Relaxed structures from a DFT study of an O vacancy near the interface of Al2SiO5 on GaN(0001)

They can include metastable forms and reference structures, such as a clean host or a free molecule. Learned potentials proposed many of the starting structures, and made any amorphous part.

A periodic cell (Al30Ga75H4N75O75Si15), relaxed in r2SCAN:
274
Lattice="11.4785 0 0 -0.4415 11.47 0 0.5053 -0.5656 23.5528" pbc="T T T"
N 3.58 0.916 0.031
N 7.229 8.594 0.045
N 0.99 10.13 0.039
N 0.458 1.658 0.062
N 2.683 3.958 0.084
N 8.063 5.548 0.082
N 10.276 7.842 0.065
N 9.375 10.864 0.078
Ga 8.452 0.719 0.497
Ga 5.379 1.485 0.496
Ga 7.559 3.727 0.547
Ga 3.628 7.524 0.53
Ga 10.675 3.002 0.643
Ga 4.495 4.508 0.583
Ga 1.408 5.293 0.628
Ga 9.867 6 0.611
Ga 6.681 6.817 0.624
Ga 5.84 9.824 0.559
Ga 2.814 10.545 0.587
Ga 2.235 2.186 0.688
Ga 0.582 8.325 0.656
Ga 8.927 9.074 0.723
Ga -0.337 11.372 0.717
N 8.47 0.684 2.481
N 5.395 1.44 2.479
N 7.594 3.737 2.517
N 3.614 7.557 2.533
N 5.845 9.875 2.529
N 2.29 2.188 2.614
N 10.686 2.977 2.592
N 4.505 4.494 2.555
N 1.424 5.292 2.583
N 9.823 6.036 2.571
N 6.718 6.805 2.584
N 0.56 8.329 2.591
N 8.944 9.095 2.641
N 2.756 10.613 2.553
N -0.348 11.373 2.636
Ga 6.714 0.182 3.167
Ga 3.643 0.92 3.192
Ga 0.524 1.697 3.246
Ga 8.907 2.464 3.172
Ga 5.83 3.225 3.161
Ga 2.746 3.994 3.194
Ga 11.14 4.765 3.214
Ga 8.043 5.522 3.179
Ga 4.941 6.285 3.171
Ga 1.883 7.059 3.232
Ga 10.273 7.812 3.232
Ga 7.153 8.589 3.205
Ga 4.078 9.335 3.175
Ga 1.003 10.111 3.235
Ga 9.348 10.894 3.225
N 6.725 0.182 5.132
N 8.926 2.463 5.131
N 5.837 3.231 5.123
N 8.052 5.525 5.14
N 4.948 6.29 5.134
N 4.076 9.351 5.145
N 3.636 0.931 5.153
N 0.539 1.694 5.193
N 2.745 3.99 5.155
N 11.146 4.76 5.163
N 1.874 7.064 5.182
N 10.275 7.828 5.181
N 7.161 8.593 5.161
N 0.992 10.12 5.185
N 9.367 10.89 5.174
Ga 11.578 -0.091 5.83
Ga 8.486 0.692 5.796
Ga 5.398 1.455 5.775
Ga 2.313 2.208 5.803
Ga 10.689 2.976 5.785
Ga 7.602 3.738 5.765
Ga 4.514 4.509 5.77
Ga 1.435 5.274 5.794
Ga 9.82 6.038 5.78
Ga 6.712 6.798 5.764
Ga 3.648 7.569 5.797
Ga 0.562 8.342 5.831
Ga 8.931 9.098 5.795
Ga 5.834 9.868 5.788
Ga 2.759 10.62 5.816
N 8.503 0.694 7.749
N 5.393 1.465 7.724
N 10.701 2.979 7.736
N 7.611 3.739 7.72
N 4.51 4.514 7.728
N 1.443 5.285 7.746
N 9.836 6.043 7.727
N 6.709 6.796 7.717
N 5.834 9.873 7.747
N 11.575 -0.096 7.797
N 2.309 2.205 7.77
N 3.655 7.57 7.752
N 0.582 8.361 7.791
N 8.944 9.092 7.751
N 2.753 10.623 7.783
Ga 8.056 5.538 8.316
Ga 6.725 0.201 8.351
Ga 3.65 0.933 8.401
Ga 0.529 1.7 8.392
Ga 8.942 2.483 8.383
Ga 5.836 3.251 8.36
Ga 2.755 4.002 8.38
Ga 11.158 4.761 8.353
Ga 4.955 6.282 8.396
Ga 1.901 7.062 8.396
Ga 10.289 7.825 8.375
Ga 7.165 8.578 8.352
Ga 4.074 9.343 8.421
Ga 9.355 10.869 8.424
Ga 1 10.144 8.48
N 8.076 5.562 10.247
N 6.722 0.228 10.283
N 8.956 2.509 10.347
N 5.833 3.27 10.303
N 2.74 4.001 10.347
N 11.181 4.758 10.3
N 10.343 7.812 10.318
N 7.158 8.564 10.286
N 3.654 0.934 10.364
N 0.511 1.696 10.354
N 4.946 6.263 10.374
N 1.928 7.059 10.354
N 4.071 9.326 10.386
N 9.316 10.859 10.398
N 0.996 10.18 10.506
Ga 5.416 1.476 10.943
Ga 2.293 2.201 10.889
Ga 7.609 3.815 10.9
Ga 1.439 5.293 10.947
Ga 9.841 6.036 10.861
Ga 6.739 6.786 10.903
Ga 5.87 9.885 10.877
Ga 8.457 0.726 10.963
Ga 10.712 3.013 10.986
Ga 4.503 4.485 11.019
Ga 0.61 8.335 10.975
Ga 8.924 9.021 11.008
Ga 11.488 -0.057 11.05
Ga 3.668 7.552 11.057
Ga 2.829 10.637 11.131
H 9.011 8.617 12.469
O 5.947 10.161 12.62
O 7.53 3.887 12.734
O 9.772 5.588 12.665
O 6.713 6.45 12.734
O 8.341 1.08 12.821
O 5.472 1.841 12.797
O 2.259 2.047 12.754
O 1.201 5.525 12.848
O 1.133 8.241 12.788
O 11.074 0.394 12.878
O 11.158 3.173 12.879
O 4.091 4.172 12.874
O 3.348 10.691 12.899
O 3.729 7.194 12.993
Al 7.138 2.294 13.409
Al 0.621 1.764 13.515
Al 11.154 4.853 13.473
Al 3.893 2.32 13.577
Al 8.183 5.629 13.613
Al 2.137 6.726 13.806
Al 5.43 7.006 13.833
Al 9.491 0.146 13.874
O 8.115 10.059 13.97
Si 6.443 9.916 14.099
Si 0.611 8.933 14.188
O 10.559 9.199 14.346
Si 4.325 4.865 14.412
Si 2.931 10.936 14.422
O 8.557 7.086 14.511
O 1.428 10.291 14.455
O 5.932 8.46 14.601
O 3.534 1.044 14.775
Al 8.955 8.687 14.81
O 8.584 4.531 14.962
O 7.171 2.306 15.086
O 4.211 3.334 15.104
O 2.901 5.515 15.075
O 1.095 7.591 15.081
O 0.812 1.676 15.177
O 11.122 5.25 15.239
O 6.027 11.04 15.15
O 9.717 0.748 15.441
O 3.574 10.332 15.856
Si 9.693 4.774 16.027
Al 11.519 6.754 16.44
O 8.668 9.293 16.381
Al 1.096 0.904 16.632
Al 3.761 2.278 16.592
Si 6.718 2.414 16.571
Al 5.216 11.03 16.665
O 5.383 1.45 16.824
O 10.035 3.374 16.855
O 1.598 3.549 16.941
Al 2.685 4.967 16.93
O 0.779 10.637 16.9
Al 9.501 1.355 16.987
O 9.715 6.092 17.02
O 6.537 3.871 17.181
O 2.731 1.011 17.331
O 11.136 8.199 17.347
O 1.438 6.196 17.39
Al 2.665 10.66 17.415
O 7.809 1.623 17.552
Al 11.608 3.282 17.745
O 3.937 3.796 17.671
O 3.884 6.594 17.667
O 6.696 6.75 17.755
Si 8.17 9.697 17.803
O 6.545 10.104 17.756
O 11.279 1.415 17.902
Si 0.39 9.446 17.951
O 9.367 -0.283 18.23
Al 8.412 6.725 18.235
O 2.021 9.052 18.167
O 4.228 10.778 18.228
Al 2.407 7.314 18.416
Si 5.296 6.863 18.522
Al 5.475 4.027 18.56
O 8.453 8.438 18.792
O 11.26 4.133 19.219
Al 5.457 10.028 19.221
O 11.245 10.195 19.208
Al 10.738 0.142 19.259
O 8.762 5.317 19.314
O 4.958 8.273 19.287
Al 7.522 1.714 19.396
O 9.132 2.556 19.511
O 5.318 5.53 19.535
O 6.167 2.792 19.62
Si 9.702 4.112 19.718
O 7.102 0.052 19.96
O 2.067 6.951 20.026
O 10.663 0.892 20.91
O 5.355 10 21.082
O 1.739 -0.373 21.304
O 1.391 2.561 21.307
O 10.081 3.831 21.339
O 2.313 4.714 21.298
O 9.387 7.285 21.3
O 6.352 7.46 21.336
O 8.038 9.828 21.347
O 7.626 1.944 21.354
O 4.586 2.59 21.416
O 2.919 9.034 21.356
Al 9.407 2.138 21.533
Si 6.214 2.913 21.512
O 6.68 4.453 21.493
Al 5.648 5.846 21.491
O 0.296 6.03 21.474
Si 2.397 6.345 21.478
O 4.036 6.664 21.501
Al 4.598 8.415 21.514
O 0.223 8.648 21.452
Si 6.757 10.784 21.478
Al 0.441 4.227 21.559
Al 7.922 8.111 21.697
Al 0.812 0.982 21.76
Al 3.028 3.194 21.79
Si 1.514 9.588 21.814
Si 10.87 7.315 21.861
H 4.036 0.355 22.563
H 8.535 4.994 22.615
H 9.883 10.219 22.612
N 7.174 -0.355 23.254
N 9.452 1.926 23.431
N 6.298 2.683 23.423
N 2.306 6.515 23.368
N 11.684 4.167 23.512
N 5.464 5.704 23.527
N 4.624 8.727 23.488

A periodic cell (Al30Ga75H4N75O75Si15, charge +2), relaxed in r2SCAN:
274
Lattice="11.4785 0 0 -0.4415 11.47 0 0.5053 -0.5656 23.5528" pbc="T T T"
N 3.573 0.914 0.033
N 7.223 8.599 0.049
N 0.975 10.123 0.033
N 0.459 1.651 0.068
N 2.691 3.95 0.082
N 8.063 5.537 0.071
N 10.268 7.83 0.051
N 9.366 10.861 0.08
Ga 8.437 0.698 0.513
Ga 5.373 1.481 0.486
Ga 3.62 7.522 0.53
Ga 7.558 3.727 0.567
Ga 4.504 4.5 0.571
Ga 1.406 5.285 0.618
Ga 9.864 5.994 0.611
Ga 6.686 6.816 0.625
Ga 0.571 8.317 0.65
Ga 5.828 9.823 0.562
Ga 2.796 10.547 0.595
Ga 2.235 2.185 0.699
Ga 10.683 2.99 0.668
Ga 8.929 9.068 0.724
Ga -0.344 11.368 0.727
N 8.46 0.685 2.495
N 5.391 1.447 2.476
N 7.589 3.739 2.531
N 4.508 4.492 2.549
N 3.609 7.563 2.533
N 5.837 9.886 2.531
N 2.286 2.193 2.626
N 10.683 2.978 2.612
N 1.418 5.292 2.579
N 9.82 6.038 2.572
N 6.718 6.812 2.584
N 0.553 8.336 2.589
N 8.941 9.104 2.644
N 2.746 10.621 2.562
N -0.354 11.38 2.647
Ga 6.704 0.192 3.18
Ga 3.642 0.928 3.202
Ga 8.903 2.466 3.191
Ga 5.825 3.224 3.175
Ga 2.745 3.999 3.196
Ga 11.136 4.769 3.222
Ga 8.041 5.528 3.184
Ga 4.939 6.286 3.162
Ga 1.874 7.063 3.224
Ga 10.268 7.818 3.231
Ga 7.149 8.599 3.202
Ga 4.07 9.345 3.178
Ga 0.995 10.118 3.245
Ga 9.343 10.902 3.239
Ga 0.524 1.701 3.264
N 5.831 3.233 5.147
N 8.046 5.536 5.147
N 4.944 6.299 5.128
N 6.717 0.203 5.152
N 3.636 0.949 5.173
N 0.54 1.711 5.216
N 8.922 2.474 5.161
N 2.741 4.001 5.168
N 11.137 4.77 5.177
N 1.862 7.077 5.179
N 10.266 7.845 5.185
N 7.156 8.614 5.164
N 4.068 9.374 5.156
N 0.985 10.143 5.205
N 9.362 10.915 5.196
Ga 6.706 6.815 5.748
Ga 8.473 0.705 5.825
Ga 5.39 1.463 5.816
Ga 2.313 2.22 5.823
Ga 10.689 2.988 5.807
Ga 7.595 3.753 5.778
Ga 4.512 4.521 5.774
Ga 1.427 5.286 5.791
Ga 9.813 6.055 5.779
Ga 3.641 7.581 5.771
Ga 0.553 8.36 5.824
Ga 8.928 9.12 5.795
Ga 5.832 9.89 5.788
Ga 2.752 10.647 5.832
Ga 11.572 -0.065 5.853
N 7.6 3.765 7.746
N 4.511 4.53 7.742
N 9.823 6.073 7.734
N 6.702 6.826 7.704
N 3.646 7.59 7.726
N 11.572 -0.047 7.84
N 8.481 0.713 7.802
N 5.384 1.469 7.796
N 2.313 2.223 7.809
N 10.705 2.995 7.778
N 1.428 5.302 7.752
N 0.571 8.39 7.793
N 8.943 9.134 7.759
N 5.837 9.905 7.757
N 2.747 10.667 7.823
Ga 8.042 5.575 8.306
Ga 7.167 8.602 8.329
Ga 6.713 0.21 8.423
Ga 8.934 2.51 8.389
Ga 5.827 3.263 8.387
Ga 2.75 4.027 8.375
Ga 11.137 4.792 8.358
Ga 4.95 6.313 8.369
Ga 1.895 7.088 8.357
Ga 10.275 7.859 8.367
Ga 4.074 9.36 8.373
Ga 9.359 10.904 8.45
Ga 3.635 0.971 8.486
Ga 0.548 1.739 8.456
Ga 0.987 10.171 8.481
N 5.826 3.276 10.347
N 2.736 4.056 10.335
N 11.136 4.808 10.321
N 8.051 5.621 10.25
N 4.939 6.312 10.35
N 1.919 7.094 10.318
N 10.316 7.867 10.32
N 7.165 8.591 10.264
N 4.082 9.339 10.326
N 6.709 0.213 10.432
N 8.936 2.549 10.363
N 3.629 0.99 10.539
N 0.555 1.769 10.477
N 0.983 10.208 10.519
N 9.338 10.917 10.451
Ga 7.594 3.874 10.86
Ga 1.415 5.334 10.89
Ga 9.806 6.103 10.871
Ga 6.712 6.825 10.903
Ga 0.593 8.355 10.937
Ga 5.855 9.852 10.853
Ga 8.477 0.776 10.99
Ga 2.326 2.335 11.049
Ga 10.682 3.062 11.007
Ga 4.505 4.539 10.992
Ga 3.644 7.581 11.007
Ga 8.918 9.066 11.005
Ga 11.516 -0.003 11.109
Ga 5.41 1.521 11.095
Ga 2.818 10.611 11.093
H 8.858 8.697 12.481
O 7.563 4.075 12.703
O 9.715 5.817 12.718
O 1.096 8.12 12.727
O 5.936 9.397 12.72
O 4.184 4.433 12.796
O 1.187 5.509 12.791
O 6.579 6.62 12.794
O 3.399 10.161 12.794
O 8.456 1.207 12.874
O 5.745 1.753 12.922
O 10.959 3.267 12.934
O 11.142 0.508 12.963
O 2.128 2.788 13.042
O 3.759 7.328 13.071
Al 7.335 2.501 13.403
Al 11.082 4.971 13.423
Al 5.448 7.753 13.538
Al 0.549 1.982 13.613
Al 8.085 5.745 13.641
Al 2.182 6.663 13.762
Al 9.577 0.293 13.941
Si 3.2 3.847 13.894
O 8.072 10.234 14.021
Si 0.559 8.813 14.099
Si 6.465 10.065 14.111
O 10.502 9.057 14.214
Si 2.876 10.598 14.236
O 1.3 10.229 14.269
O 3.582 0.665 14.439
Al 5.112 1.484 14.649
O 8.282 7.194 14.606
Al 8.932 8.722 14.824
O 8.559 4.55 14.931
O 2.733 5.188 14.866
O 6.164 -0.241 14.966
O 6.813 2.362 15.037
O 3.937 2.986 15.047
O 1.117 7.536 15.039
O 5.872 8.785 15.04
O 11.12 5.246 15.202
O 0.761 1.724 15.255
O 9.625 0.871 15.523
O 3.464 9.91 15.667
Si 9.696 4.751 15.992
Al 11.554 6.697 16.424
O 8.879 9.457 16.357
Al 5.235 10.076 16.377
Al 1.026 0.723 16.572
O 5.156 1.657 16.645
Si 6.593 2.456 16.632
O 0.761 10.47 16.745
Al 3.478 2.433 16.805
O 10.101 3.349 16.767
Al 2.824 5.021 16.844
O 1.823 3.451 16.944
O 9.723 6.069 16.97
Al 9.45 1.444 17.118
O 2.689 0.871 17.231
O 6.633 3.923 17.223
Al 2.686 10.551 17.237
O 1.514 6.141 17.312
O 11.185 8.091 17.391
O 7.659 1.537 17.469
Al 0.242 3.197 17.611
O 3.934 6.623 17.569
O 6.626 9.899 17.639
O 4.018 3.92 17.707
O 6.744 6.74 17.739
Si 8.282 9.672 17.792
O 11.327 1.355 17.868
Si 0.412 9.384 17.925
O 4.329 10.563 17.891
O 2.048 9.027 18.143
Al 8.462 6.662 18.23
O 9.327 -0.269 18.302
Al 2.434 7.285 18.388
Si 5.338 6.875 18.488
Al 5.557 4.089 18.596
O 8.579 8.385 18.718
O 11.318 4.063 19.057
Al 5.494 10.034 19.135
O 11.271 10.206 19.13
O 9.18 2.461 19.188
O 4.981 8.284 19.212
Al 10.755 0.143 19.265
O 8.817 5.221 19.252
Al 7.528 1.68 19.35
O 5.338 5.581 19.532
O 6.185 2.781 19.593
Si 9.77 3.99 19.568
O 7.037 0.026 19.888
O 2.074 6.892 19.984
O 10.669 0.873 20.92
O 5.303 10 21.023
O 10.123 3.694 21.195
O 1.726 -0.4 21.288
O 7.703 1.962 21.257
O 1.416 2.541 21.299
O 2.312 4.704 21.308
O 9.357 7.272 21.289
O 6.332 7.485 21.336
O 2.886 8.982 21.346
O 7.998 9.819 21.286
O 4.608 2.592 21.393
O 0.252 5.993 21.438
O 0.203 8.623 21.43
Si 6.712 10.761 21.44
Si 6.239 2.915 21.49
O 6.679 4.46 21.46
Al 5.653 5.861 21.506
Si 2.407 6.337 21.462
O 4.037 6.665 21.491
Al 4.58 8.424 21.532
Al 9.446 2.076 21.621
Al 0.451 4.201 21.565
Al 7.909 8.113 21.708
Al 0.835 0.97 21.767
Al 3.047 3.186 21.787
Si 10.848 7.287 21.842
Si 1.491 9.563 21.808
H 4.023 0.352 22.565
H 8.525 4.984 22.603
H 9.884 10.22 22.613
N 7.159 -0.358 23.217
N 6.322 2.67 23.387
N 2.297 6.508 23.356
N 9.45 1.912 23.476
N 11.671 4.149 23.502
N 5.467 5.703 23.523
N 4.61 8.732 23.488

A periodic cell (Al30Ga75H4N75O75Si15, charge +1, net moment 1 μB), relaxed in r2SCAN:
274
Lattice="11.4785 0 0 -0.4415 11.47 0 0.5053 -0.5656 23.5528" pbc="T T T"
N 3.579 0.912 0.037
N 0.988 10.126 0.044
N 0.455 1.655 0.071
N 2.681 3.956 0.094
N 8.062 5.544 0.087
N 10.274 7.84 0.071
N 7.227 8.587 0.054
N 9.373 10.86 0.084
Ga 8.451 0.716 0.499
Ga 5.378 1.479 0.499
Ga 3.626 7.521 0.539
Ga 7.558 3.724 0.554
Ga 4.493 4.505 0.591
Ga 1.411 5.294 0.642
Ga 9.862 6.001 0.625
Ga 6.679 6.811 0.633
Ga 5.841 9.819 0.567
Ga 2.811 10.543 0.595
Ga 2.234 2.183 0.695
Ga 10.672 2.997 0.653
Ga 0.581 8.321 0.663
Ga 8.926 9.071 0.731
Ga -0.339 11.368 0.724
N 8.468 0.681 2.486
N 5.396 1.437 2.483
N 7.593 3.735 2.525
N 3.613 7.554 2.542
N 5.845 9.871 2.535
N 2.29 2.186 2.622
N 10.684 2.976 2.602
N 4.506 4.492 2.564
N 1.423 5.291 2.596
N 9.82 6.035 2.583
N 6.717 6.802 2.594
N 0.559 8.325 2.598
N 8.943 9.092 2.65
N 2.755 10.609 2.561
N -0.349 11.369 2.643
Ga 6.713 0.179 3.17
Ga 3.644 0.917 3.195
Ga 0.524 1.694 3.247
Ga 8.905 2.461 3.177
Ga 5.829 3.221 3.166
Ga 2.747 3.992 3.199
Ga 11.138 4.764 3.222
Ga 8.042 5.52 3.189
Ga 4.941 6.282 3.179
Ga 1.882 7.059 3.241
Ga 10.273 7.811 3.24
Ga 7.153 8.585 3.212
Ga 4.079 9.332 3.181
Ga 1.002 10.107 3.239
Ga 9.346 10.892 3.23
N 6.723 0.176 5.138
N 8.923 2.46 5.139
N 5.836 3.227 5.133
N 4.949 6.289 5.145
N 3.637 0.928 5.159
N 0.539 1.693 5.196
N 2.746 3.99 5.163
N 11.144 4.761 5.175
N 8.052 5.524 5.155
N 1.872 7.065 5.194
N 10.274 7.826 5.193
N 7.161 8.59 5.172
N 4.078 9.348 5.154
N 0.991 10.114 5.193
N 9.365 10.888 5.183
Ga 11.579 -0.092 5.824
Ga 8.48 0.688 5.798
Ga 5.399 1.449 5.779
Ga 2.314 2.206 5.798
Ga 10.689 2.974 5.781
Ga 7.601 3.736 5.767
Ga 4.515 4.508 5.773
Ga 1.436 5.273 5.795
Ga 9.819 6.039 5.792
Ga 6.711 6.798 5.773
Ga 3.648 7.566 5.801
Ga 0.558 8.339 5.841
Ga 8.932 9.094 5.8
Ga 5.835 9.864 5.795
Ga 2.759 10.617 5.813
N 5.398 1.456 7.738
N 10.703 2.977 7.737
N 7.609 3.738 7.73
N 4.513 4.515 7.738
N 6.711 6.798 7.735
N 11.58 -0.096 7.793
N 8.491 0.69 7.758
N 2.311 2.207 7.769
N 1.445 5.285 7.752
N 9.834 6.047 7.753
N 3.655 7.567 7.76
N 0.574 8.356 7.814
N 8.947 9.09 7.762
N 5.837 9.866 7.762
N 2.753 10.621 7.784
Ga 11.162 4.757 8.345
Ga 8.051 5.535 8.319
Ga 6.719 0.186 8.369
Ga 3.646 0.931 8.393
Ga 0.533 1.698 8.38
Ga 8.944 2.479 8.367
Ga 5.833 3.245 8.355
Ga 2.756 4.001 8.374
Ga 4.956 6.285 8.402
Ga 1.903 7.061 8.399
Ga 10.281 7.832 8.404
Ga 7.175 8.579 8.367
Ga 4.071 9.341 8.418
Ga 9.36 10.872 8.406
Ga 1.002 10.144 8.475
N 6.712 0.204 10.331
N 0.52 1.696 10.345
N 8.959 2.509 10.338
N 5.829 3.262 10.309
N 2.743 4.002 10.346
N 11.189 4.749 10.301
N 8.068 5.549 10.265
N 7.174 8.565 10.314
N 3.65 0.938 10.357
N 4.953 6.268 10.395
N 1.936 7.06 10.363
N 10.332 7.81 10.391
N 4.062 9.33 10.381
N 9.325 10.884 10.373
N 1 10.179 10.507
Ga 9.842 6.009 10.836
Ga 8.465 0.728 10.928
Ga 5.402 1.473 10.941
Ga 2.295 2.204 10.881
Ga 7.603 3.787 10.866
Ga 1.447 5.294 10.936
Ga 6.743 6.792 10.911
Ga 5.858 9.864 10.9
Ga 11.495 -0.058 11.028
Ga 10.721 2.999 10.968
Ga 4.499 4.488 11.013
Ga 0.624 8.339 10.98
Ga 3.675 7.564 11.068
Ga 8.931 9.063 11.084
Ga 2.829 10.644 11.121
O 7.545 3.833 12.729
O 9.762 5.515 12.663
O 5.814 9.718 12.674
O 8.31 1.051 12.795
O 5.465 1.827 12.806
O 2.261 2.053 12.752
O 1.206 5.527 12.848
O 6.735 6.424 12.767
O 1.171 8.24 12.791
O 11.07 0.398 12.855
O 11.156 3.149 12.877
O 4.096 4.176 12.871
O 3.374 10.773 12.884
O 3.749 7.215 13.025
Al 7.118 2.242 13.417
Al 0.631 1.745 13.506
Al 11.189 4.814 13.463
Al 8.105 5.447 13.496
Al 3.888 2.335 13.57
H 9.596 7.128 13.598
Al 9.492 0.155 13.811
Al 2.15 6.722 13.813
Al 5.434 7.005 13.856
O 8.12 10.03 13.851
Si 6.456 9.782 14.117
O 8.841 7.196 14.199
Si 0.659 8.947 14.18
O 10.599 9.24 14.288
Si 4.329 4.868 14.413
O 1.463 10.304 14.442
Si 2.957 10.966 14.413
O 3.53 1.073 14.792
O 6.146 8.313 14.753
Al 9.012 8.827 14.803
O 7.255 2.311 15.09
O 4.247 3.337 15.094
O 8.41 4.739 15.054
O 2.897 5.503 15.07
O 1.088 7.593 15.078
O 6.043 10.962 15.103
O 0.776 1.647 15.17
O 11.048 5.275 15.201
O 9.68 0.647 15.418
O 3.599 10.341 15.835
Si 9.633 4.816 16.028
O 8.609 9.222 16.373
Al 11.518 6.765 16.458
Al 1.119 0.929 16.641
Al 3.801 2.255 16.563
Si 6.752 2.401 16.569
Al 5.243 11.008 16.645
O 5.422 1.42 16.769
O 9.985 3.392 16.776
O 1.557 3.55 16.903
Al 2.671 4.946 16.934
O 0.803 10.655 16.89
Al 9.49 1.25 16.971
O 9.699 6.14 17.011
O 6.532 3.847 17.183
O 2.756 1.019 17.329
O 11.13 8.24 17.308
O 1.434 6.198 17.387
Al 2.684 10.665 17.405
O 7.823 1.594 17.556
Al 11.55 3.289 17.679
O 3.926 3.768 17.652
O 3.884 6.572 17.652
O 6.553 10.095 17.746
O 6.702 6.742 17.751
Si 8.163 9.669 17.812
O 11.245 1.414 17.866
Si 0.411 9.461 17.94
O 2.034 9.048 18.146
O 9.392 -0.325 18.193
O 4.248 10.776 18.208
Al 8.4 6.714 18.271
Al 2.423 7.309 18.417
Si 5.296 6.848 18.512
Al 5.46 4.007 18.56
O 8.464 8.429 18.802
O 11.224 4.145 19.142
Al 5.457 10.017 19.22
O 11.268 10.207 19.198
Al 10.741 0.14 19.259
O 8.747 5.303 19.316
O 4.957 8.266 19.257
Al 7.516 1.71 19.41
O 9.124 2.55 19.517
O 5.312 5.518 19.523
O 6.15 2.771 19.613
Si 9.702 4.103 19.71
O 7.123 0.035 19.955
O 2.068 6.944 20.021
O 10.661 0.886 20.905
O 5.356 9.99 21.075
O 1.735 -0.376 21.31
O 1.383 2.563 21.322
O 10.107 3.823 21.324
O 2.314 4.711 21.308
O 9.386 7.272 21.303
O 6.35 7.455 21.332
O 7.62 1.94 21.356
O 4.582 2.579 21.424
O 2.916 9.03 21.358
O 8.041 9.813 21.35
Al 9.406 2.137 21.533
Si 6.207 2.905 21.527
O 6.669 4.445 21.487
Al 5.643 5.842 21.498
O 0.304 6.029 21.481
Si 2.392 6.343 21.48
O 4.033 6.663 21.5
Al 4.593 8.415 21.535
O 0.218 8.646 21.453
Si 6.761 10.77 21.479
Al 0.448 4.227 21.605
Al 7.921 8.098 21.711
Al 0.81 0.98 21.768
Al 3.027 3.189 21.799
Si 1.511 9.586 21.82
Si 10.87 7.311 21.868
H 4.032 0.351 22.569
H 8.536 4.994 22.62
H 9.883 10.212 22.618
N 7.173 -0.361 23.253
N 9.452 1.925 23.431
N 6.297 2.68 23.43
N 2.307 6.513 23.375
N 11.682 4.167 23.534
N 5.462 5.7 23.532
N 4.623 8.724 23.497
